First-principles data

isolated neutral Br–Bi atom pair, pair energy minus the sum of the isolated-atom energies, lowest state found by scalar-relativistic MP2 (remark: not checked against measurements; lacks spin-orbit coupling, which matters here) -> pair potential V(r) at r = 1.1 Å 171.5 eV, pair potential V(r) at r = 1.2 Å 113.6 eV, pair potential V(r) at r = 1.3 Å 76.14 eV, pair potential V(r) at r = 1.4 Å 51.10 eV, pair potential V(r) at r = 1.5 Å 33.98 eV, pair potential V(r) at r = 1.6 Å 22.15 eV
isolated neutral Sc–Hg atom pair, pair energy minus the sum of the isolated-atom energies, lowest state found by scalar-relativistic LDA (remark: not checked against measurements) -> pair potential V(r) at r = 1.3 Å 47.78 eV, pair potential V(r) at r = 1.4 Å 32.28 eV, pair potential V(r) at r = 1.5 Å 21.85 eV, pair potential V(r) at r = 1.6 Å 14.71 eV, pair potential V(r) at r = 1.8 Å 6.485 eV, pair potential V(r) at r = 2 Å 2.576 eV